First-principles data

Crystal; Symmetry; Case; Theory; Remark; Result; expt.
CaCo2Si3; I4/mmm; -; r2SCAN+rVV10; -; E_form -0.38 eV per atom; -
Nb5Te4; I4/m; -; DFT-PBEsol; -; bulk elastic modulus 103 GPa; -
RbCrSe2; R3m; -; r2SCAN+rVV10; the magnetic order is undecided; net magnetization 0.75 μB per atom; -
(20-1) iridium ditelluride surface; C2/m; -; DFT-r2SCAN; -; γ_surf 0.50 J/m²; -
BaPbTi2O6; Amm2; -; DFT-r2SCAN; -; volume per atom 13.0 Å³ per atom; -
Ba2SrV2O8; R3m; -; DFT-r2SCAN; -; net magnetization 0.00 μB per atom; -
(111) VMnB3 surface; Cmcm; -; DFT-r2SCAN; -; γ_surf 2.59 J/m²; -
TbNbO4; P2/c; -; DFT-HSE06; 4f levels left out; calculated E_gap 4.96 eV; -
Dy4SeS3; P6_3/mmc; -; DFT-r2SCAN; -; "density 7.92 g cm⁻³; signed distance to the hull of all other phases (positive above) -2 meV/atom; DOS(EF) 0.35 per eV per atom"; -
orthorhombic MnFeP; -; -; DFT-r2SCAN; -; "elastic shear modulus 109 GPa; modulus of elasticity in tension 273 GPa"; -
Ta2S; Pbcm; interstitial Cl; DFT-r2SCAN; -; change in total magnetization of the cell upon insertion of one Cl atom 0.00 Bohr magnetons; -
Mn6Fe7; R-3m; (10-14) surface; DFT-r2SCAN; -; γ_surf 2.17 J/m²; -
RaNiO3; P63/mmc; -; r2SCAN+U; -; E_form -1.82 eV per atom; -
ScFePd6; Fm-3m; -; DFT-r2SCAN; -; E_form -0.49 eV per atom; -
Ba2Si5N8; Pmn2_1; -; r2SCAN+U ΔSCF, scaled to measurement; -; estimated energy of the first Ce³⁺ 4f–5d absorption band 2.78 eV; -
As2Te3; P21/m; -; HSE06+D3; -; E_form 0.01 eV per atom; As2Te3 (C2/m): formation enthalpy = -38 kJ/mol